Computed values

[harmonic transition-state theory on optB88-vdW//rev-vdW-DF2] CH2* → CH* + H* step on the Si-terminated PtSi(011) slab (axes b < a < c) (remark: the same calculation in rev-vdW-DF2 missed its lab check on barriers): log10 of the forward rate constant in s⁻¹ (200 °C) = -5.0, log10 of the forward rate constant in s⁻¹ (300 °C) = -1.8, log10 of the forward rate constant in s⁻¹ (400 °C) = 0.5
[r²SCAN+rVV10] Si(111), with one H on each top Si atom, reaction Si-H* + HfCl4 → Si-HfCl3* + HCl (ligand exchange on a hydrogen-ended surface), 1.15 nm² cell: length of the new Hf-Si bond in the product = 2.69 Å
[HSE06 hybrid DFT] zinc-blende aluminum phosphide, Na_Al defect: distance from the Na atom to its nearest neighbour, P (charge +1) = 2.70 Å, displacement of the Na atom from the lattice site (charge +1) = 0.75 Å, distance from the Na atom to its nearest neighbour, P (charge 0) = 2.63 Å, displacement of the Na atom from the lattice site (charge 0) = 0.29 Å, distance from the Na atom to its nearest neighbour, P (charge -1) = 2.57 Å, displacement of the Na atom from the lattice site (charge -1) = 0.24 Å
[rev-vdW-DF2//r²SCAN+rVV10] S-adsorbed Cu(110) (θ = 5.6 S/nm², initially adsorbate-free surface), removal of one surface atom as Cu(g), 0.72 nm² surface cell (remark: not checked against measurements; an upper bound): removal energy (at the easiest site found, with any ligands taken from the surface) = 3.72 eV